DFT results

Task: estimate the r2SCAN result for Ti5NiN (C2/m).
Answer: cell volume per atom 14.2 Å³ per atom

Task: estimate the r2SCAN+rVV10 result for La3MoAs5 (P21/c).
Answer: energy relative to competing phases 111 meV atom⁻¹, crystal binding energy relative to isolated atoms 4.99 eV atom⁻¹ and total density of states (TDOS) at EF 0.22 per eV per atom

Q: What does r2SCAN+rVV10 give for the (110) face of Tl4In2Se5 (P4132) (remark: perhaps lowered by a distortion)?
A: The specific surface energy is 0.36 J m⁻².

Q: What does r2SCAN+rVV10 give for NbVSe6 (Pm)?
A: The modulus of rigidity is 25 GPa and the Young's modulus E is 62 GPa.

Q: What does diffusion Monte Carlo on cohesion (with LDA's fixed nodes, against r2SCAN+rVV10) give for Si3PCl (Pmn21)?
A: The diffusion Monte Carlo correction to the cohesive energy is -0.13 eV atom⁻¹.

Task: estimate the r2SCAN result for BaVO3 (Pm-3m).
Answer: calculated density 6.44 g/cc, energy relative to competing phases 79 meV atom⁻¹, crystal binding energy relative to isolated atoms 6.00 eV atom⁻¹ and total density of states (TDOS) at EF 0.30 per eV per atom

Q: What does r2SCAN give for Mn2CuAl (C2/m)?
A: The highest magnetic moment on any atom is 3.51 Bohr magnetons, the magnetization is 0.00 T, the abs((N_↑ − N_↓)/(N_↑ + N_↓)) at EF is 0.00 % and the lowest energy among non-FM spin configurations, referenced to FM is -24 meV per magnetic atom.

Q: What does r2SCAN+rVV10 give for Y2Zn2Se5 (Cm)?
A: The computed Eg^dir is 2.15 eV.